Crystal & Space group & System & Functional & Remark & Result \\
\hline
B2FeInO6 & R-3 & +2% [11-20] uniaxial strain & r2SCAN+rVV10 & not the ground state & maximum site-projected spin moment 4.129 μB \\
CaAl2La intermetallic & Fm-3m & - & r2SCAN & - & mean density of states in a window of roughly ±0.2 eV centred on EF 0.650 states/eV per atom; average vF 5.088 10⁵ m/s; ħω_p (directional average) 4.375 eV; (ρλ)_avg over directions 15.22 10⁻¹⁶ Ω m² \\